Simulation summary

HSE06 hybrid DFT predicts that the Mg-Zn pair (Mg_Ga–Zn_Ga) in wurtzite GaN (charge 0, spin 1, about Cs symmetry, nucleus: Ga with 4 N at 1.94 to 1.95 Å, 4.91 Å from the atom with the most spin, mean of 2 alike) (remark: probably depends on the cell's size; the sign means little, as η is near 1) has a nuclear quadrupole coupling constant (NQCC) of gallium-69 of 1.84 MHz and a quadrupole asymmetry parameter of 0.93.